[r2SCAN] GaAlN2 (R3m), 50% unlike-species pairs, R3m ordering (remark: doubtful: it includes the strain energy of another functional's geometry): energy relative to the Pm order = 0.761 meV/atom